First-principles data

crystal & space group & system & method & remark & result \\
\hline
amorphous HfO2 with 6.7 OH per nm² & - & N atom (bonded to H and 2 C; donating an H bond to O) of intact adsorbed imidazole, coverage 0.84 per nm² & PBEsol ΔSCF on r2SCAN+rVV10 geometries & its lab check passed, but had no case like this; one small patch, and a learned potential made the glass & core-level N 1s binding energy (from the vacuum level of the adsorbate-free surface, calibrated to one measured line) 405.80 eV \\
wurtzite-phase Al0.67Sc0.33N(0001) layer between two aluminum (111) contacts held at the same potential & - & 8 cation planes thick, ordered alloy with zigzag chains of the rarer cation, fcc Al strained to fit the film, abrupt single-domain model, with 1/3 O added for each outermost cation at its top interface, polarized toward the top interface, planes counted from the interface that the polarization points away from & r2SCAN+rVV10 & not checked against measurements; an electrode reconstructed & mean cation Bader charge in cation plane 1 2.22 e; mean cation Bader charge in cation plane 2 2.23 e; mean cation Bader charge in cation plane 3 2.22 e; mean cation Bader charge in cation plane 4 2.23 e; mean cation Bader charge in cation plane 5 2.23 e; mean cation Bader charge in cation plane 6 2.23 e \\
β-Si3N4(0001) with 6.0 NH2 and 6.0 NH per nm² & - & band of the scissor of NH2 bonded to Si (2 modes per cell) at the reacting site after the step N-H* + Si(nPr)Cl3 → N-Si(nPr)Cl2* + HCl, 1.5 nm² cell & r2SCAN+rVV10 & such values missed their lab check in r2SCAN+rVV10; the product may have lower forms & harmonic wavenumber (intensity-weighted mean) 1531 cm-1; harmonic wavenumber with D in place of H 1142 cm-1 \\
diamond cubic Si & Fd-3m & interstitial C next to interstitial H, charge 0, spin 1/2, about C1 symmetry, nucleus: Si with 4 Si at 2.33 to 2.36 Å, 3.69 Å from the atom with the most spin & HSE06 hybrid DFT & the isotropic part lacks core polarization & principal ²⁹Si hyperfine value (smallest in size) -23.2 MHz; principal ²⁹Si hyperfine value (middle in size) -24.1 MHz; principal ²⁹Si hyperfine value (largest in size) -33.0 MHz \\
gaseous NCO⁺ & - & triplet, cation of: the neutral radical of the isocyanato ligand & ωB97X-D3(BJ) & - & Hirshfeld charge on the N atom 0.31 e; Hirshfeld charge on the C atom 0.52 e; Hirshfeld charge on the O atom 0.17 e; Hirshfeld spin population on the N atom 1.52; Hirshfeld spin population on the C atom 0.10; Hirshfeld spin population on the O atom 0.38 \\
adsorbed RuO4 on alpha-quartz SiO2(0001), 9.7 geminal SiOH/nm² & - & not dissociated, surface concentration 0.70E14 cm-2 & RPBE-D3//r2SCAN+rVV10 & the same calculation in r2SCAN+rVV10 missed its lab check & adsorption energy (negative if bound) -0.34 eV \\
vacuum-separated ZrO2 (011) slab containing 7 cation planes and constructed from the nonpolar orthorhombic structure (space group Pbcn) & - & clean slab, indexed to a 5.0 × 5.6 × 5.2 Å bulk cell & r2SCAN+rVV10 & not checked against measurements; the Pbcn crystal isn't quite a minimum; the film left that phase as it relaxed, and what it became depends on the search & excess energy per surface area (mean of both faces, relative to the crystal) 1.802 J/m²; energy relative to the bulk monoclinic (P21/c) phase 760.0 meV per cation; magnitude of the difference between its faces' vacuum levels 0.00 eV \\
low-density non-crystalline InGaZnO4 (mass density 5.24 g/cm³) & - & O atom (bonded to 1 In, 1 Ga and 1 Zn; 3.92 Å from the defect) at an O vacancy holding one H (charge +1; as H on metal; the missing O was bonded to 1 Ga and 2 Zn; nearest metals Ga at 1.6 Å, Zn at 2.0 Å, Zn at 2.1 Å, Zn at 3.4 Å and Ga at 3.6 Å) & LAK on r2SCAN geometries & such values missed their lab check; a learned potential made the glass & quadrupole coupling C_Q of ¹⁷O 2.61 MHz \\
reaction RhO(chd)* → Rh(chd)* + O* on Rh(111) & - & chd: 1,3-cyclohexadiene & harmonic transition-state theory on r2SCAN+rVV10//rev-vdW-DF2 & the same calculation in rev-vdW-DF2 missed its lab check on barriers; the slab's lower magnetic state isn't used & log10 of the forward rate constant in s⁻¹ (200 °C) 11.6; log10 of the forward rate constant in s⁻¹ (300 °C) 11.8; log10 of the forward rate constant in s⁻¹ (400 °C) 11.9; log10 of the backward rate constant in s⁻¹ (300 °C, per site at unit coverages) 10.5 \\
trigonally bonded (sp²) a-BN & - & one HF molecule, at one supercell's bottleneck, with a closest H–N contact of 1.88 Å and its centre 1.84 Å from the nearest atom of the empty host & transition-state theory on r2SCAN+rVV10 & not checked against measurements; the glass is a bond-switching model; may hold only below about 10^2 Pa; for the intact gas, which may also react with the glass; the gas reacts beyond the saddle; uncertain by an order of magnitude or more; a real film may be far more permeable & log10 of the permeability in mol/(m s Pa) (that cell's, dilute gas, 25 °C) -53.7 \\
β-Ga2O3 & - & Cr_Ga, at the Ga site with 4 O neighbors (average distance 1.84 Å), spin moment 0 μB in the +3 charge state and 1 μB in the +2 charge state & r2SCAN meta-GGA & a lower electronic state was found; one charge would lose its carrier to a band; such values missed their lab check & relaxation energy (charge +3, from the geometry of charge +2) 0.89 eV; Huang Rhys factor (charge +3, from the geometry of charge +2) 20; effective phonon energy (charge +3, along the +3/+2 configuration coordinate) 37 meV; relaxation energy (charge +2, from the geometry of charge +3) 1.02 eV; Huang Rhys factor (charge +2, from the geometry of charge +3) 22; effective phonon energy (charge +2, along the +3/+2 configuration coordinate) 39 meV \\
the aqueous conversion of [Ni(NO3)(H2O)5]⁺ (octahedral, triplet, ligand bound by 1 O) to [Ni(NO3)(H2O)4]⁺ (octahedral, triplet, ligand bound by 2 O) & - & balanced by liquid water; ligand, in any protonation state: nitrate & LC-ωPBE-D3(BJ)/SMD//B3LYP-D4 with no outer waters & not checked against measurements & standard Gibbs energy change at 25 °C 7.0 kJ/mol \\